First-principles data

PET-OMat-S+D3(BJ) (machine-learned potential) run on Bi2 Sb4 Se2 Te7 [C2/m, monoclinic] finished: wavenumber of the lowest-lying optical phonon at the Brillouin zone centre (negative if imaginary) = 38.41 1/cm
MACE-MPA-0 (machine-learned potential) run on Fe2 Gd1 Ge2 [I4/mmm, tetragonal] (remark: doubtful: it relaxed to a cell whose proportions differ from the given one's by over 8%) finished: wavenumber of the lowest-lying optical phonon at the Brillouin zone centre (negative if imaginary) = 67.49 1/cm
DFT-PBEsol run on YNbO4 [P21] finished: wavenumber of the lowest-lying optical phonon at the Brillouin zone centre (negative if imaginary) = 112.7 1/cm
SevenNet-0 (machine-learned potential) run on Ge2 Si2 Ti1 W1 [F222, orthorhombic] finished: wavenumber of the lowest-lying optical phonon at the Brillouin zone centre (negative if imaginary) = 80.99 1/cm
PET-OMat-S (machine-learned potential) run on Ir1 Mn2 Pt1 [C2/m, monoclinic] (remark: not the ground state) finished: wavenumber of the lowest-lying optical phonon at the Brillouin zone centre (negative if imaginary) = 66.86 1/cm
MACE-MPA-0+D3(BJ) (machine-learned potential) run on Bi1 Sb3 Se2 Te4 [Pm, monoclinic] finished: wavenumber of the lowest-lying optical phonon at the Brillouin zone centre (negative if imaginary) = 48.26 1/cm
DFT-PBEsol run on Al1 Co1 Rh1 Ti1 [P4mm, tetragonal] finished: wavenumber of the lowest-lying optical phonon at the Brillouin zone centre (negative if imaginary) = 163.7 1/cm
MACE-MPA-0+D3(BJ) (machine-learned potential) run on BiSbSTe2 [R3m] finished: wavenumber of the lowest-lying optical phonon at the Brillouin zone centre (negative if imaginary) = 50.67 1/cm